First-principles data

Within transition-state theory on r²SCAN+rVV10 (no better than guessing on published processes), the initial uptake of bis(ethylcyclopentadienyl)ruthenium after the inhibitor 2,2,6,6-tetramethyl-3,5-heptanedione (enol) (100 Pa; a full layer wherever it stays) on clean Ru(0001) vs. a-Si₃N₄ bearing 4.3 NH₂/nm² and 4.3 NH/nm² (partial pressure of the precursor: 10 Pa) (remark: this method missed its lab check on sticking probabilities; first steps on ideal surfaces, not a film's selectivity; one patch of a glass that a learned potential made; the slab has a lower form; this approach missed its lab check on selectivity; uptake on Ru(0001) is rough; uptake on Si3N4 is rough) is found to have a log10 of the uptake rate on Ru(0001) over that on Si3N4 (150 °C) of 10.0, a log10 of the uptake rate on Ru(0001) over that on Si3N4 (250 °C) of 8.0 and a log10 of the uptake rate on Ru(0001) over that on Si3N4 (350 °C) of 6.7.